ωB97X-D3(BJ) gives gaseous CoCl2(PMe3)⁺ (triplet, cation of: dichloro(trimethylphosphine)cobalt) a Hirshfeld spin population on the PMe3 ligand of -0.22. ωB97X-D3(BJ) predicts that gaseous CoCl2(PMe3)⁻ (triplet, anion of: dichloro(trimethylphosphine)cobalt) has a Hirshfeld spin population on the PMe3 ligand of 0.00.